When a cadmium iodide/In2Se3-oct van der Waals heterostructure is calculated with r²SCAN+rVV10, the binding energy between the layers is 10.7 meV/Å², the separation between the two sheets is 3.66 Å and the potential step due to the interface dipole is -0.0998 eV. When HfNBr on BiOI is calculated with r²SCAN+rVV10, the binding energy between the layers is 12.5 meV/Å², the separation between the two sheets is 3.66 Å and the potential step due to the interface dipole is 0.123 eV. When a PtTeS/hafnium diselenide van der Waals heterostructure is calculated with r²SCAN+rVV10, the binding energy between the layers is 14.7 meV/Å², the separation between the two sheets is 3.30 Å and the potential step due to the interface dipole is 0.132 eV. We ran r²SCAN+rVV10 on a phosphorene/In2Se3-tet van der Waals heterostructure and found that its binding energy between the layers is 15.0 meV/Å², its separation between the two sheets is 3.49 Å and its potential step due to the interface dipole is 0.0536 eV.